First-principles data

1. Ag2MnSiS4 (space group I-42m), spins up-up-down: hybrid DFT (HSE06) net spin moment 0.21 μ_B/atom
2. NaYIn2Cl6 (space group R3): PET-OMat-S (machine-learned potential) cell volume per atom 31.0 Å³/atom
3. Ce2Rh3Al (space group R-3m): DFT (r2SCAN) enthalpy of formation -0.90 eV atom⁻¹
4. Ag2ZnGeSSe3 (space group Cm): DFT (r2SCAN) enthalpy of formation -0.39 eV atom⁻¹
5. BaCaNH (space group P63mc): TASK calculated min. direct gap 2.868 eV
6. CsB3S5 (space group P1): BLYP+D3(BJ) electron effective mass m* 1.22 mₑ
7. Pd2AuTe6 (space group P-31m), -1.2% biaxial strain in the (0001) plane: DFT (r2SCAN) lattice constant a 7.046 angstrom, lattice constant c 5.259 angstrom, D_calc 8.633 g cm⁻³, mean nearest-neighbour (NN) spacing 2.730 angstrom, minimum distance from Au to its nearest neighbors 2.817 angstrom, maximum first-shell Au–neighbour separation r_max 2.817 angstrom
8. Ba3SiAlSn2 (space group Imm2): r²SCAN+D3(BJ)-ATM+SOC N(E) within ~0.2 eV of E_F 0.484 states/eV per atom